Calculated properties

P substitutionals on Si sites at the (101) TB in C54 TiSi2, 2.49 at./nm² of solute, a < b < c | r2SCAN meta-GGA (remark: the solute's site lies off the boundary plane) | closest P-Ti approach 2.52 Å | closest P-Si approach 2.53 Å | P solute Bader net charge -1.21 e | additional expansion perpendicular to the boundary plane vs. the clean boundary 0.01 Å
TiSi [Pnma], interstitial P, another low site, P next to 4 Ti and 2 Si, 1.85 Å from the nearest ideal Ti site | r2SCAN meta-GGA | d_min(P-Ti) 2.21 Å | d_min(P-Si) 2.21 Å